## silicon, Tl_Si
the study of a defect (r²SCAN, against HSE06's band edges) results
defect formation enthalpy at mid-gap EF under the growth conditions most favourable to the defect: 2.18 eV

## Zn₃TeS₂ (space group Cc), In_Zn
the study of a defect (r²SCAN, against HSE06's band edges, with one trapped carrier's self-interaction removed) results
defect formation enthalpy at mid-gap EF under the growth conditions most favourable to the defect: 0.54 eV

## CdZnGe₂P₄ (space group I4̄), Pᵢ
the study of a defect (r²SCAN, against HSE06's band edges) results
defect formation enthalpy at mid-gap EF under the growth conditions most favourable to the defect: 2.80 eV
formation energy of the interstitial with the Fermi level at midgap, referenced to the pure element: 2.77 eV

## Sn₂GeSi (space group I4̄2d), Cr_Sn
the study of a defect (r²SCAN, against HSE06's band edges) results
defect formation enthalpy at mid-gap EF under the growth conditions most favourable to the defect: 2.37 eV